phosphosilicate glass with one P to eight Si (modelled as Si32P4O74), reaction P=O + H2 → P(H)-OH of one molecule with one P=O bond, at one 1.46 Å bond picked for a low transition state, with the attacked P bonded to 4 O, and the double bond's O to 1 P, with the molecule beside it, before it reacts by r2SCAN+rVV10 (remark: the glass is a bond-switching model) => Bader charge of the attacked P 3.77 e, Bader charge of the double bond's O -1.48 e, Bader charge of the molecule's attacking H 0.07 e, Bader charge of the transferred H -0.07 e